{"formula": "hafnium zirconium platinum sulfide HfZrPtS₆", "sg": "Cm", "xc": "r2SCAN+rVV10", "lattice parameter a [Å]": 13.44, "b [Å]": 3.612, "lattice constant c [Å]": 8.252, "ρ_calc [g/cm3]": 5.674, "⟨dNN⟩ [Å]": 2.465, "lattice parameter β (conventional cell) [deg]": 106.2}